Calculated properties

When a surface Co atom (bonded to H and 9 Co; level with the adsorbate-free surface's top heavy atom; one of 2 alike) beside the adsorbed product of the step B2H6 → H* + B2H5* (B2H6 dissociates at its B-H bond) on bare Co(0001) (coverage 1.19 per nm²) is calculated with RPBE ΔSCF on r²SCAN+rVV10 geometries (remark: its lab check passed, but had no case like this; the product may have lower forms; about the mean of a spin-split line), the Co 2p3/2 relative binding energy (substrate line set to zero) is -0.13 eV.
We ran RPBE ΔSCF on r²SCAN+rVV10 geometries on a surface Co atom (bonded to H and 7 Si, and to C of the adsorbate; 0.4 Å below the adsorbate-free surface's top heavy atom) beside intact adsorbed NiCp2 on clean CoSi2(111) surface with Si–Co–Si trilayer termination (adsorbate coverage of 0.91 per nm²) (remark: its lab check passed, but had no case like this; partly dissociated, with a bond stretched by over 18%) and found that its Co 2p3/2 relative binding energy (substrate line set to zero) is -0.10 eV.
When a Co atom (in C11H10Co2O5; bonded to 4 C and Co, and to 2 Mo of the surface) of the adsorbed product of the step CCTBA → CO* + C11H10Co2O5* (CCTBA dissociates at its Co-C bond) on bare Mo(110) surface (adsorbate coverage of 0.89 per nm²) is calculated with PBEsol ΔSCF on r²SCAN+rVV10 geometries (remark: not checked against measurements; the product may have lower forms; less sure for a transition metal in a compound), the core-level Co 2p3/2 binding-energy shift (relative to Co bonded to 5 C and Co in gaseous CCTBA, after adding the adsorbate-free surface's work function) is -3.10 eV.
When a Co atom (in C12H10Co2O6; bonded to 5 C and Co, and to O of the surface) of reacted dicobalt hexacarbonyl tert-butylacetylene (rearranged) on bare (-111) surface of monoclinic HfO2 (adsorbate coverage of 0.76 per nm²) is calculated with HSE06 ΔSCF on r²SCAN+rVV10 geometries (remark: not checked against measurements; other products may be lower; less sure, as electrons probably drifted into a level that the hole pulls down; less sure for a transition metal in a compound), the core-level Co 2p3/2 binding-energy shift (relative to Co bonded to 5 C and Co in gaseous CCTBA) is 0.28 eV.